{"compound": "clean Ru(0001)", "system": "band of the W-Cl stretch of Cl bonded to W (one mode per cell) at the reacting site after the step WCl4* → WCl3* + Cl* (earlier: WCl5 dissociates at its bond to Cl), 1.0 nm² surface cell", "method": "r²SCAN+rVV10", "remark": "the product may have lower forms", "average bond length for the stretching mode [Å]": 2.316, "longitudinal Cartesian force constant between the bonded atoms [eV/Å²]": 11.2}